(010) Hf6CN5 surface (Cmmm), 13.6 Å thick film | GGA-PBEsol | specific surface energy 1.55 J/m^2
ordered In0.625Ga0.25Al0.125N (P3m1), neutral Ga vacancy (site 2 of 2), 48-atom cell, chemical potentials of the pure elements | HSE (remark: doubtful: it includes the strain energy of another functional's geometry) | formation energy E_f 6.97 eV
(010) CaMg2S3 surface (Immm), 5.4 Å thick film | HSE06+BSE | Eb (lowest direct exciton) 0.961 eV | energy of the first bright exciton 3.200 eV
Ga4NP2As (Pm), Se substituting for N, 1 in 4 | r2SCAN+rVV10 | substitution energy E_sub -0.71 eV
Cs2PdAuO4 (Amm2) | r²SCAN | a-axis lattice constant 5.999 Å | b lattice parameter 5.194 Å | unit-cell edge length c 12.52 Å
(001) Fe2Pt surface (I41/amd), 22.6 Å thick film | MACE-MPA-0 (machine-learned potential) | specific surface energy 1.81 J/m^2
(11-20) Cd2HgSSe2 surface (P3m1), 4.3 Å thick film | HSE | mean distance to the closest neighbouring atom 2.523 Å | film thickness t from the outermost nuclear positions 2.707 Å | shortest interatomic contact 2.461 Å
(010) Sc5HfZn6 surface (Cmmm), 14.0 Å thick film | r2SCAN+SOC | workfunction 3.89 eV
SnHgSe2 (R3m) | r2SCAN+D3(BJ) | a-axis lattice constant 4.200 Å | unit-cell edge length c 23.68 Å | volumetric mass density 6.572 g/cm3 | mean distance to the closest neighbouring atom 2.676 Å | mean interlayer d-spacing 7.893 Å
(110) YIrGe surface (Pnma), 3.6 Å thick film | optB88-vdW | calculated Eg 0.00 eV
Lu3Pd4 (R-3), neutral Pd vacancy (site 3 of 3), supercell of 28 atoms | GGA-PBEsol | electronic density of states near the Fermi level (within about 0.4 eV) 0.491 states/eV per atom
(100) BaIrNiAs2 surface (I-4m2), 10.0 Å thick film | GGA-PBEsol | electronic density of states near the Fermi level (within about 0.2 eV) 0.625 states/eV per atom